Task: estimate the DFT-HSE06 result for ordered Sr0.75Ca0.25S [#65].
Answer: theoretical band gap 3.41 eV

Q: What does DFT-r2SCAN give for Ti4MnBi2 [#140]?
A: The volume is 20.0 Å³/atom.

Q: What does DFT-r2SCAN give for a SrHfP2(10-14) slab [#166]?
A: The surface energy is 0.63 J/m2.

Q: What does DFT-PBEsol give for Zr5Pb3O [#193]?
A: The shear modulus is 58 GPa and the Young's modulus is 150 GPa.